We ran SevenNet-l3i5 (machine-learned potential) on hexagonal Nb₃IrPdIn₃ (space group P6̄) (remark: without LO-TO splitting) and found that its highest Γ-point phonon frequency is 204 cm⁻¹.
When orthorhombic In₂GeS (space group Pmn2₁) is calculated with DFT-LDA, the E_form is -0.22 eV/atom.
When tetragonal LiBSe₂ (space group I4̄2d) is calculated with DFT (PBEsol), the conduction-band effective mass is 0.40 mₑ.
We ran GFN1-xTB (tight binding) on monoclinic ordered Ga₀.₂₅Al₀.₇₅As₀.₅P₀.₅ (space group Pm) (uniaxial [010] strain of -3%) and found that its cell volume per atom is 21.5 Å³/atom.